- aqueous Ge-Si scission with OH⁻ as the etching species (Ge(SiH3)2F-SiH3 cluster for SiGe), 3 extra explicit H2O, [etchant] = 1 M, associative pathway: ωB97M-V/SMD//B3LYP-D4 (remark: this method missed its lab check; ωB97M-V's barriers for Ge and SiGe are far above those from measured etch rates) ΔE‡_elec(gas) contribution to ΔG‡ (25 °C) 97.0 kJ/mol, implicit solvation contribution to the free energy barrier at 25 °C 27.2 kJ/mol, ZPE contribution to ΔG‡ at 25 °C -2.4 kJ/mol, thermal enthalpy correction to ΔG‡ (excluding ZPE) at 25 °C -3.4 kJ/mol, entropy correction (-TΔS) to the Gibbs activation energy at 25 °C 7.3 kJ/mol
- HF-assisted reaction of H2O with Si(SiH3)3-H (Si cluster model) that breaks the Si–H bond in aqueous solution, 3 extra explicit H2O, [etchant] = 1 M, associative pathway: ωB97M-V/SMD//B3LYP-D4 (remark: this method missed its lab check) ΔE‡_elec(gas) contribution to ΔG‡ (25 °C) 175.6 kJ/mol, implicit solvation contribution to the free energy barrier at 25 °C -83.4 kJ/mol, ZPE contribution to ΔG‡ at 25 °C -6.6 kJ/mol, thermal enthalpy correction to ΔG‡ (excluding ZPE) at 25 °C -2.5 kJ/mol, entropy correction (-TΔS) to the Gibbs activation energy at 25 °C 57.8 kJ/mol
- SiH(OH)-Si + HF reaction in water (Si–Si cleavage, (100)-like edge of the H-capped Si10 cage), 3 extra explicit H2O, [etchant] = 1 M, associative pathway: ωB97M-V/SMD//B3LYP-D4 (remark: this method missed its lab check) ΔE‡_elec(gas) contribution to ΔG‡ (25 °C) 48.2 kJ/mol, implicit solvation contribution to the free energy barrier at 25 °C -39.4 kJ/mol, ZPE contribution to ΔG‡ at 25 °C 6.5 kJ/mol, thermal enthalpy correction to ΔG‡ (excluding ZPE) at 25 °C 0.9 kJ/mol, entropy correction (-TΔS) to the Gibbs activation energy at 25 °C 50.4 kJ/mol
- wet-chemical oxidation of the Si-H bond in a Si(GeH3)(SiH3)(OH)-H cluster representing SiGe by aqueous HO2⁻, microsolvated by 3 additional H2O, c(etchant) = 1 mol/L, oxidation in multiple steps: ωB97M-V/SMD//B3LYP-D4 (remark: this method missed its lab check) ΔE‡_elec(gas) contribution to ΔG‡ (25 °C) 32.7 kJ/mol, implicit solvation contribution to the free energy barrier at 25 °C 28.4 kJ/mol, ZPE contribution to ΔG‡ at 25 °C -3.8 kJ/mol, thermal enthalpy correction to ΔG‡ (excluding ZPE) at 25 °C -3.1 kJ/mol, entropy correction (-TΔS) to the Gibbs activation energy at 25 °C 9.6 kJ/mol
- aqueous reaction of OH⁻ with [B(OH)2F-OSiH3]⁻ (a cluster representing borosilicate glass) that breaks the B–O bond, reactants plus 3 explicit H2O, etchant conc. 1 M, dissociative mechanism: ωB97M-V/SMD//B3LYP-D4 (remark: this method missed its lab check; continuum solvation is poor at so high a charge) ΔE‡_elec(gas) contribution to ΔG‡ (25 °C) 216.3 kJ/mol, implicit solvation contribution to the free energy barrier at 25 °C -204.5 kJ/mol, ZPE contribution to ΔG‡ at 25 °C 11.5 kJ/mol, thermal enthalpy correction to ΔG‡ (excluding ZPE) at 25 °C -5.1 kJ/mol, entropy correction (-TΔS) to the Gibbs activation energy at 25 °C 61.6 kJ/mol
- the aqueous oxidation of the Si-H bond of Si(OSiH3)(SiH3)2-H (a cluster model of silicon's native oxide) by HO2⁻, 3 further explicit waters, etchant at 1 mol/L, multistep oxidation: ωB97M-V/SMD//B3LYP-D4 (remark: this method missed its lab check; probably too high, as this functional overestimates saddles with a long O-O bond) ΔE‡_elec(gas) contribution to ΔG‡ (25 °C) 44.7 kJ/mol, implicit solvation contribution to the free energy barrier at 25 °C 18.9 kJ/mol, ZPE contribution to ΔG‡ at 25 °C -5.5 kJ/mol, thermal enthalpy correction to ΔG‡ (excluding ZPE) at 25 °C -2.7 kJ/mol, entropy correction (-TΔS) to the Gibbs activation energy at 25 °C 6.1 kJ/mol
- the aqueous cleavage of the Ge-O bond of Ge(OH)3-OSiH3 (a cluster model of SiGe's oxide) by H3PO4, 3 further explicit waters, etchant at 1 mol/L, associative path: ωB97M-V/SMD//B3LYP-D4 (remark: this method missed its lab check) ΔE‡_elec(gas) contribution to ΔG‡ (25 °C) -93.9 kJ/mol, implicit solvation contribution to the free energy barrier at 25 °C 57.5 kJ/mol, ZPE contribution to ΔG‡ at 25 °C 7.8 kJ/mol, thermal enthalpy correction to ΔG‡ (excluding ZPE) at 25 °C -7.3 kJ/mol, entropy correction (-TΔS) to the Gibbs activation energy at 25 °C 74.8 kJ/mol
- the aqueous cleavage of the Si-N bond of SiH(NH2)2-NHSiH3 (a cluster model of hydrogen-rich nitride or polysilazane) by acid hydrolysis with H3O⁺, 3 further explicit waters, etchant at 1 mol/L, associative path: ωB97M-V/SMD//B3LYP-D4 (remark: this method missed its lab check; probably overstates the barrier, as another protonated group would leave first; another path, with a much lower barrier, may be taken instead; ωB97M-V's Si-N barriers are far below those from measured etch rates) ΔE‡_elec(gas) contribution to ΔG‡ (25 °C) 60.8 kJ/mol, implicit solvation contribution to the free energy barrier at 25 °C 0.3 kJ/mol, ZPE contribution to ΔG‡ at 25 °C -9.6 kJ/mol, thermal enthalpy correction to ΔG‡ (excluding ZPE) at 25 °C -6.7 kJ/mol, entropy correction (-TΔS) to the Gibbs activation energy at 25 °C 14.2 kJ/mol